Calculated properties

additional N atom in a-Al$_{60}$Ti$_{40}$, in one cell, at the highest saddle of the easiest endless path, with nearby atoms Al 1.83, Ti 1.94, Ti 2.01, Ti 2.14, Ti 2.17 Å away | r²SCAN (remark: a learned potential made the glass; no mode is imaginary here, as the unstable one also moves the host) | frequency of the lowest of three localized N vibrations with the host held fixed: 273 cm^-1 | intermediate of the three vibrational eigenfrequencies of the N atom in a static host: 381 cm^-1 | ω$_{max}$ of the three N vibrational modes in the frozen-host approximation: 662 cm^-1
transition state for nitrogen diffusion into stepped molybdenum(321), 5.4 at./nm² of adsorbed N (3 per simulation cell), path linking the weakest-bound atom's most stable surface and subsurface (to 2.15 Å depth) sites, others as surface spectators | rev-vdW-DF2 (remark: a whole plane shifted sideways, so it may depend on the slab's size; the highest saddle may be that of a move along the surface; the saddle leads to a state with another adatom moved) | wavenumber ν̃ of the lower of two localised N modes across the path in a static lattice: 362 cm^-1 | N vibrational frequency (higher of two transverse modes, frozen lattice): 615 cm^-1
additional N atom in a-TaC, single-cell value, site of lowest energy, neighbors Ta (1.92 Å), Ta (2.05 Å), Ta (2.06 Å) | r²SCAN (remark: a most stable site has a host atom moved to another place, and a lower one may have been missed; a learned potential made the glass) | frequency of the lowest of three localized N vibrations with the host held fixed: 272 cm^-1 | intermediate of the three vibrational eigenfrequencies of the N atom in a static host: 443 cm^-1 | ω$_{max}$ of the three N vibrational modes in the frozen-host approximation: 767 cm^-1